{"compound": "unsupported 6-cation-layer (100) slab cleaved from ferroelectric o-HfO2 (Pca21)", "system": "P ∥ c, 2 × (O → 2 F) per face, 25 Å² cell", "method": "HSE06 on r²SCAN+rVV10 geometries", "remark": "this method missed its lab check; the k-mesh can miss a band edge", "mean bulk-based ionization potential (IP) of the top and bottom surfaces [eV]": 10.34}